{"compound": "MoNaO₃F", "space_group": "Pnma, orthorhombic", "method": "HSE06", "calculated smallest valence-to-conduction band separation at the same k-point [eV]": 5.02, "ρ_calc [g/cm^3]": 3.70, "E_compound − E_competing phases [meV/atom]": 8}
{"compound": "orthorhombic Y2TiO5", "space_group": "Pnma", "method": "r2SCAN", "net spin moment [μB/atom]": 0.0}
{"compound": "BeZnGeO₄", "space_group": "Pnma, orthorhombic", "system": "temperature: 300", "method": "Boltzmann equation in r²SCAN", "directionally averaged lattice thermal conductivity κ_L at 300 K from the r2SCAN phonon BTE [W m⁻¹ K⁻¹]": 7.27, "average frequency-normalised phonon broadening at 300 K at the r2SCAN level [%]": 1.8, "r2SCAN BTE coherent share of κ_lat at 300 K [%]": 6}
{"compound": "OsWTa₂", "space_group": "Fm-3m, cubic", "method": "phonons alone in r²SCAN, at 300 K", "r2SCAN electron mean free path at 300 K [nm]": 32.7}
{"compound": "SnCuTh", "space_group": "Imm2, orthorhombic", "method": "r2SCAN", "formation enthalpy [eV atom⁻¹]": -0.5}
{"compound": "Ba3Al2Sn2", "space_group": "Immm", "method": "PBEsol", "intrinsic resistivity at 300 K [micro-ohm cm]": 89}
{"compound": "Ir₂YB₂C", "space_group": "I4/mmm, tetragonal", "method": "r2SCAN", "calculated band gap [eV]": 0.0}
{"compound": "ScCsI₃", "space_group": "P6₃/mmc, hexagonal", "method": "r²SCAN+rVV10", "average volume per atom [Å³ per atom]": 39}
{"compound": "V₂UO₆", "space_group": "P-31m, trigonal", "method": "r²SCAN+U", "ρ_calc [g/cm^3]": 7.04, "E_compound − E_competing phases [meV/atom]": 63}
{"compound": "cubic perovskite NbCsO₃", "method": "r²SCAN+rVV10", "net spin moment [μB/atom]": 0.0}
{"compound": "Cs2GeSe4", "space_group": "C2/m", "method": "r²SCAN, of the electrons alone, at long wavelengths", "optical birefringence": 0.186, "optical refractive index": 2.064}
{"compound": "Rb2TeBr4", "space_group": "P4/mmm", "method": "r²SCAN, of the electrons alone, at long wavelengths", "optical birefringence": 0.300, "optical refractive index": 1.798}
{"compound": "CsIBr₂", "space_group": "Pnma, orthorhombic", "system": "temperature: 300", "method": "r²SCAN+rVV10", "4ph scattering rate Γ_4ph normalised by the total rate for heat-carrying modes at 300 K (BTE with r2SCAN force constants) [%]": 18, "thermal-conductivity-weighted median phonon mean free path at 300 K from r2SCAN BTE calculations [nm]": 4.1}
{"compound": "NaCuCl2", "space_group": "I4/mcm", "system": "no spin", "method": "r2SCAN", "average volume per atom [Å³ per atom]": 19}
{"compound": "Tl₂PtSr", "space_group": "Cmcm, orthorhombic", "method": "r2SCAN", "ρ_calc [g/cm^3]": 11.14, "E_compound − E_competing phases [meV/atom]": -12, "E_coh [eV atom⁻¹]": 3.45, "total DOS at the Fermi energy [per eV per atom]": 0.53}
{"compound": "Tc₂WHf", "space_group": "Fm-3m, cubic", "method": "r2SCAN", "intrinsic resistivity at 300 K [micro-ohm cm]": 10}
{"compound": "CaCl2", "space_group": "Pbcn", "method": "HSE06", "calculated smallest valence-to-conduction band separation at the same k-point [eV]": 7.04, "ρ_calc [g/cm^3]": 2.17, "measured": "CaCl2 (Pnnm): band gap = 10.5 eV (single crystal, XPS and quantum yield), density = 2.1 g/cm³ (298 K)"}
{"compound": "HfCs₂SeS₂", "space_group": "Cmcm, orthorhombic", "method": "r²SCAN+rVV10", "net spin moment [μB/atom]": 0.0}
{"compound": "TlIBr", "space_group": "I-4m2, tetragonal", "method": "r²SCAN+rVV10, from the optical spectrum", "plasma frequency of the Drude term [eV]": 4.05}
{"compound": "6R-PbI₂", "space_group": "R-3m, rhombohedral", "method": "DD-RSH-CAM with spin-orbit coupling", "calculated band gap [eV]": 2.6, "measured": "PbI2 (P-3m1): band gap = 2.3 eV"}
{"compound": "MgKHF₂", "space_group": "P4mm, tetragonal", "method": "r²SCAN+rVV10", "ρ_calc [g/cm^3]": 2.72, "E_compound − E_competing phases [meV/atom]": 6, "E_coh [eV atom⁻¹]": 3.91}
{"compound": "RbF₂", "space_group": "I4/mmm, tetragonal", "method": "HSE06", "net spin moment [μB/atom]": 0.0}
{"compound": "NaAlSe2", "space_group": "I4/mcm", "method": "HSE06+D3", "net spin moment [μB/atom]": 0.0}
{"compound": "Ba₇B₁₆O₃₁", "space_group": "P1, triclinic", "method": "r2SCAN", "total (electronic + ionic) dielectric constant": 6}